Simulation summary

Al2SiS (I-42d), (110) surface, 3.9 Å film
functional: HSE06
IP: 5.60 eV